First-principles data

* PdNb2Se3S3, sheet: PET-OMat-S (machine-learned potential) heat of formation -0.8 eV per atom